DFT results

* F diffusion along the W Σ13(510)[001] symmetric tilt GB (bcc): PBEsol (remark: the same calculation in r2SCAN missed its lab check) segregation energy relative to the most stable site in bulk W (negative = favourable) -3.45 eV